Compound & Space group & System & Method & Remark & Result \\
\hline
niobium diboride & P6/mmm, No. 191 & iron replacing boron (Fe_B) & DFT (r2SCAN) & - & Fe Bader charge -0.67 e; Fe magnetic moment 0 Bohr magnetons; relaxation volume 7.0 Å^3; shortest Fe-B interatomic distance 1.89 Å \\
an extra Fe atom in hydrogenated amorphous silicon carbonitride (SiCN:H) with 39% H & - & charge +2, mean over cells' lowest sites & DFT (r2SCAN) & the glass is a bond-switching model & q_Bader(Fe) 1.20 e; net spin magnetization 4 Bohr magnetons \\
tantalum nitride & P6̄m2, No. 187 & vacancy-assisted iron migration, occupying the N lattice site, associated with a missing N atom & DFT (r2SCAN) & - & QTAIM (Bader) net atomic charge of Fe at the saddle point -1.15 e; magnetic moment of Fe at the transition state 0.42 Bohr magnetons; saddle-point relaxation volume 12.1 Å^3; nearest iron-nitrogen distance at the transition state 2.14 Å; nearest iron-tantalum distance at the transition state 2.21 Å \\